Calculated properties

formula, space group, method, mean electron mass [m_e]
HfNF, Pmmn, r2SCAN+rVV10, 0.76
Cu7P12S9Br7, P63mc, r²SCAN, 2.30